Simulation summary

| Compound | Space group | Theory | Result |
|---|---|---|---|
| Rh12Mn3Cr | P4/mmm, no. 123 | DFT (r2SCAN) | density of states at the Fermi level 0.97 per eV per atom |
| ZnAu2Sc | P4/mmm, no. 123 | DFT (r2SCAN) | absolute value of eQV_zz/h at the zinc nucleus 1.72 MHz; max. NQR freq. (Zn) 0.516 MHz |
| clinopyroxene CaZnGe2O6 | C2/c | DFT (r2SCAN) | absolute value of eQV_zz/h at the zinc nucleus 2.23 MHz; max. NQR freq. (Zn) 0.613 MHz; electric field gradient (EFG) Vzz at germanium nuclei -11.2 ×10²¹ V/m²; Ge-site field-gradient asymmetry parameter 0.62; absolute value of eQV_zz/h at the germanium nucleus 53.0 MHz; max. NQR freq. (Ge) 8.56 MHz |
| AgIrSr5 | C2/c, no. 15 | DFT (r2SCAN) | Ir 5d PDOS per atom integrated over occupied states 9.0; barycentre of the filled part of the Ir 5d band referenced to the Fermi energy -1.81 eV; Ag 4d PDOS per atom integrated over occupied states 9.9; barycentre of the filled part of the Ag 4d band referenced to the Fermi energy -4.96 eV |